Computed values

titanium mononitride (Fm-3m, cubic), decohesion at a (100) layer of vanadium atoms substituting for titanium, 2.79 V/nm² (1 per 4 in-plane primitive cells), charge-neutral cell, cleaved between planes 2.12 Å apart, Ti and N in the outermost layer of both faces
functional: PBEsol on rescaled r2SCAN geometries
remark: not checked against measurements; may be of another magnetic state
E$_{seg}$ per V atom (bulk → relaxed cleavage surface, negative values weaken cohesion): 0.15 eV
relative change in relaxed W$_{sep}$ vs. the pure crystal: 2.3 %
relaxed cleavage energy (sum over both faces): 3.05 J/m^2

rutile GeO$_{2}$:W (P42/mnm) with W_Ge on 6.25% of Ge sites, 2.2×10²¹ cm⁻³, periodic array of neutral dopants, at the undoped r2SCAN lattice, site symmetry mmm
functional: DFT-r2SCAN
remark: not checked against measurements; another form is close in energy, and other methods may prefer it
average distance from W to its nearest neighbors: 1.982 Å
minimum nearest-neighbour distance of W: 1.967 Å
longest W nearest-neighbor bond length: 1.989 Å
W off-centering distance: 0.00 Å
M$_{tot}$ per dopant: 1.93 μB
mean undoped-host bond length at the substitution site: 1.888 Å

reaction Rh(MeCp)(chd)* → Rh(cyclo[C(CH2)CHCHCHCH])(chd)* + H* on Rh(111) precovered with 10.2 H per nm², 1.57 nm² cell, chd: 1,3-cyclohexadiene
functional: RPBE//rev-vdW-DF2
remark: any barrier to entering the layer is left out
E$_{a}$,app (from the gas-phase reactant): 1.29 eV

AlN (0001) surface, 2×2, Al adatoms, otherwise adsorbate-free, neutral Sc atom on Al's site, 1.00 nm² slab cell
functional: r2SCAN+rVV10
remark: this method missed its lab check
segregation energy to an adatom-bearing site of the outermost atomic layer from the fifth (negative values favor segregation): -0.47 eV
ΔE$_{seg}$, 5th atomic layer → threefold outermost-layer site (< 0 if favourable): -1.78 eV
E$_{seg}$ (atomic layer 5 → 3, negative if favorable): -0.05 eV

ZB gallium(III) arsenide, pair made of a Ga antisite on the As site and H at an interstitial site (Ga$_{\mathrm{As}}$–H$_{\mathrm{i}}$), total spin moment of 1 μB in the 0 charge state and 0 μB in the -1 charge state
functional: DFT-r2SCAN
ΔQ in the one-dimensional configuration coordinate diagram (0/-1): 2.07 amu^½ Å
maximum ionic displacement between the 0 and -1 charge states: 0.10 Å

the aqueous cleavage of the Sn-O bond of Sn(CH3)(OH)2-OSn(OH)2CH3 (a cluster model of a tin-oxo resist) by HF2⁻, 3 further explicit waters, etchant at 1 mol/L, a path on which the metal first binds the new group
functional: ωB97M-V/C-PCM//B3LYP-D4
remark: this method missed its lab check; includes the metal's uptake of water; the metal may hold too few waters; forms with a further bridge, which can be much lower, were left out
ΔG(separated reactants → reactant complex) at 25 °C: -16.2 kJ/mol
ΔG(INT1) at 25 °C relative to separated reactants (scissile bond intact, incoming non-water ligand coordinated to the metal): -44.5 kJ/mol
free energy of the second transition state (formation of the Sn–F bond) relative to the isolated reactants at 25 °C: -23.1 kJ/mol
ΔG of the second intermediate vs. separated reactants (bond intact, new ligand other than H2O on the metal, 25 °C): -80.6 kJ/mol
relative Gibbs energy of TS3 (Sn-O scission, 25 °C, separated reactants = 0): -46.5 kJ/mol
Gibbs free energy change from the separated reactants to the product complex at 25 °C: -57.0 kJ/mol

additional H atom in a-Ta$_{50}$C$_{25}$N$_{25}$, one simulation cell, preferred (lowest-energy) site, with Ta at 1.95 Å, Ta at 1.96 Å and C at 2.51 Å, ZPE neglected
functional: RPBE on rescaled r2SCAN geometries
remark: not checked against measurements; a learned potential made the glass
energy of solution per solute atom at the most favorable site with respect to gas-phase H$_{2}$: -0.14 eV

luzonite Ga$_{0.75}$Al$_{0.25}$As (P-43m, cubic), Na at an interstitial site (Na$_{\mathrm{i}}$), alloy with an ordered atomic arrangement
functional: DFT-r2SCAN
sodium Bader net charge at a total defect charge of +1: 0.79 e